First-principles data

According to transition-state theory on ωB97M-V//r²SCAN+rVV10, HfI4 adsorbed on a full inhibitor layer of (dimethylamino)trimethylsilane (bound by SiMe3(NMe2) + H* → SiC3H9* + C2H7N; 2.8 per nm²) on a-SiO$_{2}$ with an OH site density of 4.1 sites/nm² (supercell area 1.45 nm², p$_{gas}$ = 10 Pa) (remark: not checked against measurements; one patch of a glass that a learned potential made; the slab has a lower form; with estimated vibrations) has a lg θ$_{eq}$ for molecular adsorption at 250 °C, with no reactions considered of -9.6. At the transition-state theory on r²SCAN+rVV10 level, tetrakis(dimethylamido)zirconium adsorbed on a full inhibitor layer of (dimethylamino)trimethylsilane (bound by SiMe3(NMe2) → SiC5H14N* + ½ H2; 2.0 per nm²) on pristine W(110) (supercell area 1.48 nm², p$_{gas}$ = 10 Pa) (remark: not checked against measurements; with estimated vibrations) shows a lg θ$_{eq}$ for molecular adsorption at 250 °C, with no reactions considered of -9.2. According to transition-state theory on rev-vdW-DF2//r²SCAN+rVV10, H2O adsorbed on a full inhibitor layer of pivalic acid (bound by tBuCOOH + NH2* → C5H9O2* + NH3; 3.4 per nm²) on amorphous Si$_{3}$N$_{4}$ surface with 4.3 NH$_{2}$ nm⁻² and 4.3 NH nm⁻² (supercell area 1.16 nm², p$_{gas}$ = 10 Pa) (remark: r2SCAN+rVV10 missed its lab check on layers' densities and losses; one patch of a glass that a learned potential made; the slab has a lower form) has a lg θ$_{eq}$ for molecular adsorption at 250 °C, with no reactions considered of -9.2. At the transition-state theory on rev-vdW-DF2//r²SCAN+rVV10 level, RuO4 adsorbed on a full inhibitor layer of 3-hexyne (bound by hexyne → C6H9* + ½ H2; 2.8 per nm²) on clean TiN(100) (supercell area 1.78 nm², p$_{gas}$ = 10 Pa) (remark: not checked against measurements; its electronic state is in doubt; with estimated vibrations) shows a lg θ$_{eq}$ for molecular adsorption at 250 °C, with no reactions considered of 0.0. At the transition-state theory on r²SCAN+rVV10 level, HfCl4 adsorbed on a full inhibitor layer of 2,2,6,6-tetramethyl-3,5-heptanedione (enol) (bound by Hthd → C11H19O2* + ½ H2; 1.9 per nm²), less one molecule per cell, on bare Ru(0001) (1.57 nm² cell, gas at 10 Pa) (remark: not checked against measurements; with estimated vibrations) shows a lg θ$_{eq}$ for molecular adsorption at 250 °C, with no reactions considered of 0.0.